DFT results

## MoZrTi2C4 (P2/m, monoclinic)
r²SCAN results
computed bandgap: 0.00 eV

## Ni2InAl (P4/mmm)
r²SCAN results
computed bandgap: 0.00 eV

## ZrRuN2 (R-3m), -3% uniaxial strain along [11-20]
HSE06@PBE results
computed bandgap: 1.39 eV

## PbB2GeO6 (R-3)
HSE06@PBE results
computed bandgap: 5.21 eV

## BiKO2 (R-3m, rhombohedral), at 2.5 GPa
GGA-PBEsol results
computed bandgap: 0.88 eV

## Ge3SnS2Te2 (P4/mmm, tetragonal), at 1 GPa
GGA-PBEsol results
computed bandgap: 0.00 eV

## Pt2Pd3Ge2Sn3 (P3m1, trigonal), at 4 GPa
r²SCAN results
computed bandgap: 0.00 eV

## TiZrHfN3 (P3m1, trigonal), +2.25% biaxial strain in the (0001) plane
GGA-PBEsol results
computed bandgap: 0.00 eV

## InSc5Y2N8 (Cmmm, orthorhombic), +0.75% shear strain between [010] and [001]
HSE results
computed bandgap: 1.50 eV

## boron nitride (Fmm2, orthorhombic), -2.4% biaxial strain in the (010) plane
HSE06@PBE results
computed bandgap: 4.75 eV
expt.: unstrained BN (hexagonal, P63/mmc): band gap = 5.95 eV

## Ta2VTi2C5 (R-3m, rhombohedral), -0.75% biaxial strain in the (0001) plane
GGA-PBE results
computed bandgap: 0.00 eV

## GaNaTe2 (I4/mcm, tetragonal), on the lattice of NaInTe2
HSE results
computed bandgap: 0.94 eV

## HgMgH3F (Amm2, orthorhombic)
GGA-PBE results
computed bandgap: 0.18 eV

## TaBiSr2O6 (Pmm2, orthorhombic), at 6 GPa
HSE results
computed bandgap: 2.58 eV

## V2Ti3N5 (R-3m, rhombohedral)
WC results
computed bandgap: 0.00 eV

## InSbSeTe2, nanosheet
HSE results
computed bandgap: 0.48 eV